Calculated properties

Calculations on the (011) surface of triclinic antimony thiophosphate in P-1 with r2SCAN+rVV10 yield a surface energy σ of 0.12 J/m².
With r2SCAN+U, we obtain for rhombohedral Sr7CaMn4Fe4O24 in R3m a calculated band gap of 0.00 eV.
Calculations on tetragonal Ag2BeSnS4 in I-42m with HSE yield a calculated minimum direct band gap of 1.46 eV and a calculated E_gap with SO coupling of 1.46 eV.
With HSE, we obtain for CuAu-I GaAlAs2 a calculated minimum direct band gap of 1.88 eV, a calculated E_gap with SO coupling of 1.71 eV, a ρ of 4.46 g/cm3 and an energy above the convex hull of competing phases of 4 meV atom⁻¹.
Calculations on CoGa8Sn7F40 in C2 with r²SCAN yield a ρ of 4.61 g/cm3, an energy above the convex hull of competing phases of 20 meV atom⁻¹ and a cohesive energy of the solid of 4.19 eV/atom.
With r²SCAN, we obtain for hexagonal Ti2Ni3Ge in P63/mmc a Fermi velocity (RMS average) of 2.31 10⁵ m/s, a plasma frequency along the a axis of 2.51 eV, a plasma energy along the b direction of 2.51 eV and an ωp,c of 4.02 eV.
Calculations on DyPoBr in Pmmn with r2SCAN+rVV10 yield a ΔEf of -1.67 eV/atom.
With r²SCAN, we obtain for Hf3TiC4 in Pm-3m a ΔEf of -1.01 eV/atom.
Calculations on the (102) surface of tetragonal Mg2HgCdSe4 in I-42m with r²SCAN yield a surface energy σ of 0.40 J/m².
Calculations on a neutral N vacancy in Y2ZrN3 in P-3m1 (N-rich) with r²SCAN yield an energy of formation of 4.28 eV.
Calculations on rhombohedral Ag8Ga7SbO16 in R-3m with HSE yield a ΔEf of -1.15 eV/atom.
With r²SCAN, we obtain for Y2Ni2Ag in Cmmm a ΔEf of -0.36 eV/atom.
With r2SCAN+rVV10, we obtain for the (20-1) surface of monoclinic Pb2HfF8 in C2/m a surface energy σ of 0.33 J/m².
With r2SCAN+rVV10, we obtain for the (112) surface of orthorhombic Sb5Se in Imm2 a surface energy σ of 0.38 J/m².
With r²SCAN, we obtain for cubic Pd16S7 in I-43m a K0 of 144 GPa.
With r2SCAN+rVV10, we obtain for monoclinic Ca2V3O8 in C2/m a ΔEf of -2.99 eV/atom.